Calculated properties

r2SCAN+rVV10 gives the etch step (*O)3Si(OH) + HF(g) + NH3(g) → (*O)2SiF(OH) + *OH + NH3(g) (HF breaking the Si-O back bond, with NH3 as the proton's relay) on α-cristobalite SiO2(101) with 4.9 single silanols per nm² (1.63 nm² cell) (remark: not checked against measurements; a proton is already shared or passed in the adsorbed state; other bonds change too) a co-adsorption energy of both molecules before reaction (negative if bound) of -1.86 eV.